crystal	symmetry	functional	theoretical density [g cm⁻³]	mean nearest-neighbor separation [Å]	lattice constant a [Å]	c lattice constant [Å]	average of the 6 shortest interatomic distances from the P site [Å]	lab value
niobium phosphide	P6_3/mmc	DFT (PBEsol)	6.631	2.523	3.273	6.690	2.523	NbP (β, I41md): density 6.54 g/cm³ (X-ray)